Computed values

NbC (space group Fm-3m), Zn migration by the vacancy mechanism, on Nb's site, paired with a vacancy of Nb by DFT-r2SCAN (remark: this method missed its lab check) -> activation energy of diffusion at a fixed vacancy concentration 4.31 eV